Simulation summary

[DFT (PBE)] potassium zirconium fluoride K2ZrF6 (P-3m1): net spin moment = 0.00 μB per atom